Computed values

Formula; Symmetry; System; Functional; Remark; Result
InSe; Pnnm, no. 58; -; DFT-PBEsol; -; volume 25.4 Å³/atom
GaAl2N3; P3m1, no. 156; neutral N vacancy (site 3 of 6), 48-atom supercell; DFT-PBEsol; doubtful: the moment doesn't fit the electron count, so bands are partly filled on this k-mesh; "net spin moment of the cell 0.500 μB; largest spin moment on one atom 0.043 μB"
Pa3Sb4; I-43d; La substituting for Pa, 1 in 12; DFT (r2SCAN); -; density of states within about 0.4 eV of the Fermi level 2.151 states/eV per atom
Ge2Sn3SiN8; Pm; -; SevenNet-l3i5+D3(BJ) (machine-learned potential); -; formation energy -0.11 eV/atom